Calculated properties

Ga$_4$Al$_2$P$_5$N (space group C2), Ga$_{\mathrm{i}}^{0}$, pure-element reservoirs, 36-atom supercell by AM05 (remark: doubtful: it includes the strain energy of another functional's geometry) -> defect formation energy 2.87 eV
ZnInAlS$_4$ (space group R3m), (11$\bar{2}$0)-oriented surface, thickness t = 4.0 Å by DFT-PBE -> ionization potential 5.90 eV
Zn2SSe (space group Pmc21), (010) surface, 20.5 Å film by DFT (LDA) -> ionization potential 5.99 eV
TiMoS4 (space group P-6m2), neutral Ti vacancy, 24-atom cell by PBE+D3(BJ) (remark: doubtful: the cell, or its vacuum, may be too small for this result) -> density of states within about 0.4 eV of the Fermi level 0.103 states/eV per atom
Ge$_7$C (space group P$\bar{4}$3m), B$_{\mathrm{C}}$, 1 out of 4 by GFN1-xTB (tight binding) -> density of states within about 0.4 eV of the Fermi level 0.155 states/eV per atom
α-Ta, (111)-oriented surface, thickness t = 3.8 Å by DFT (LDA) -> surface energy 3.04 J/m² [experiment: Ta (bcc, Im-3m): mean surface energy 2.8 J/m²]
ScAuGe (space group P6$_3$mc), (10$\bar{1}$0)-oriented surface, thickness t = 11.2 Å by DFT (r2SCAN) -> density of states within about 0.2 eV of the Fermi level 0.459 states/eV per atom
Al$_8$As$_7$Sb (space group C2), Zn$_{\mathrm{Al}}$ (site 2 of 4), 1 out of 16 by DFT (r2SCAN) -> substitution energy 1.27 eV